Simulation summary

[DFT (r2SCAN)] Si2Tc2Th [I4/mmm], (0 0 1) surface: work function φ = 2.78 eV
[DFT (PBE)] BaGe2Ru2 [I4/mmm], (0 0 1) surface: work function φ = 1.69 eV
[DFT (r2SCAN)] B3W [C2/m], (3 1 0) surface: work function φ = 4.91 eV
[DFT (r2SCAN)] PaRh3Be [Pm-3m], (211) surface: work function φ = 4.17 eV
[DFT (r2SCAN)] AlCaSi [P63/mmc], (10-12) surface: work function φ = 3.81 eV
[DFT (PBE)] NaAlSi [P4/nmm], (001) surface: work function φ = 2.24 eV
[r2SCAN+rVV10] GePPd [Pbca], (0 0 1) surface: work function φ = 4.52 eV
[DFT (PBE)] rock-salt InTe, (1 1 1) surface: work function φ = 3.99 eV
[DFT (r2SCAN)] SbTe2Ti5 [I4/mcm], (0 0 1) surface: work function φ = 3.58 eV
[DFT (PBE)] AlGeLa2 [I-4m2], (0 0 1) surface: work function φ = 2.22 eV
[r2SCAN+rVV10] SiTc2W [Fm-3m], (1 1 0) surface: work function φ = 4.75 eV
[DFT (PBE)] NiB [Cmcm], (111) surface, no spin: work function φ = 5.23 eV